## monoclinic HfO2, W substituting for Hf, net spin 1 μB at charge +1 and 2 μB at charge 0
r2SCAN results
remark: such energies were too low in their lab check
vertical transition energy for radiative electron capture, initial charge state +1: 0.88 eV
Franck-Condon photoionization energy for electron release from charge 0: 2.68 eV

## *CH3CHO + *O → *CH2CHO + *OH on Mo(110)
rev-vdW-DF2 results
stretched C-H bond length in the TS geometry (bond breaking): 1.49 Å
r(H···O) of the newly forming bond in the transition structure: 1.19 Å
transition-state imaginary-mode wavenumber with immobile slab atoms, sign dropped: 1245 cm⁻¹
Q_ads^TS (Bader, net): -1.82 e
E_ZPE(TS) − E_ZPE(IS): -0.14 eV

## AuCu3-type In3Sc in Pm-3m, no. 221, r2SCAN structure
r²SCAN + SOC results
resistivity–mean free path product, constant-λ approximation: 11.3 ×10⁻¹⁶ Ω m²

## Ga-doped, O-deficient tetragonal Hf0.5Zr0.5O2 (P42/nmc) with Ga on 12.5% of cation sites and compensating vacancies on 3.12% of O sites, clamped to the polar phase's (001) plane at -2% biaxial strain, in its own lowest orientation, one quasi-random Hf14Zr14Ga4O62 cell
LDA results
remark: not checked against measurements; the tetragonal cell is distorted, and is tetragonal only on average
smallest of the three pseudocubic lattice parameters: 4.875 Å
intermediate pseudocubic lattice parameter: 5.071 Å
longest edge of the pseudocubic cell: 5.088 Å